crystal & symmetry & case & method & remark & result \\
\hline
hexagonal ZrFe$_6$P$_4$ & No. 187 & neutral Fe-on-P antisite (FeP) (9-fold site), 33-atom simulation cell & PBEsol+DMFT & - & largest paramagnetic-state d-shell local moment at long times 0.274 μ_B; highest instantaneous on-site magnetic moment of the d electrons 1.775 μ_B \\
hexagonal Hf$_4$AlC$_2$Se & No. 187 & (11-20) surface, 6.6 Å thick film & r2SCAN+SOC & - & computed band gap 0.00 eV \\
orthorhombic In$_4$Ga$_3$AlN$_8$ & No. 35 & substitutional Pb impurity at the In site (PbIn) (site 3 of 3), substitution level 1/8 & r2SCAN+D3(BJ) & doubtful: it includes the strain energy of another functional's geometry & substitution energy 2.45 eV \\
hexagonal CrRh$_5$ & No. 189 & - & MACE-MPA-0 (machine-learned potential) & without LO-TO splitting & top zone-centre optical mode 239 1/cm \\